Si substituting for As (site 1 of 2) in Al3PAsSb [P3m1] (1 in 8) was studied in r²SCAN, where its lattice constant a equals 4.067 Å, its cell length c equals 20.19 Å, its mean dopant–neighbour distance over the 4 closest atoms equals 2.410 Å and its volume change per atom equals -0.076 %.
Within r²SCAN, Y$_6$Ge$_2$SbSe$_3$ [No. 2] is found to have a lattice constant a of 4.173 Å, a b of 8.363 Å and a cell length c of 9.329 Å.
Al$_2$InN$_3$ [No. 44] was studied in HSE06, where its lattice constant a equals 3.210 Å, its b equals 9.697 Å, its cell length c equals 4.567 Å, its crystallographic density D$_x$ equals 4.925 g cm⁻³, its mean distance to the closest neighbouring atom equals 1.925 Å and its minimum nearest-neighbour distance equals 1.880 Å.
Ca$_5$SrS$_6$ [No. 12] was studied in HSE06, where its lattice constant a equals 7.053 Å, its b equals 12.22 Å and its cell length c equals 7.051 Å.